According to LAK + Boltzmann transport with a constant relaxation time, cubic LuNaO₈Pd₆ (Pm3̄) (r2SCAN-relaxed structure) (remark: the same calculation in r2SCAN missed its lab check on Hall coefficients for a constant mean free path; it has a gap, or nearly one, in some functional, so may be no metal) has an ordinary low-field Hall coefficient R_H at 295 K (negative for electrons) of 26.1 ×10⁻¹⁰ m³/C.